Simulation summary

crystal; case; theory; remark; E_act (adsorbed reactants → TS) [eV]; ΔETS (vs. separated reactants) [eV]; reverse activation energy relative to the adsorbed products [eV]
OH-functionalized amorphous InGaZnO4 (6.9 groups/nm²); reaction O-H* + AlEt3 → O-AlEt2* + C2H6 (first ligand exchange), 1.16 nm² supercell; RPBE//r2SCAN+rVV10; "r2SCAN+rVV10 missed its lab check on barriers; one patch of a glass that a learned potential made"; 0.29; -0.04; 2.02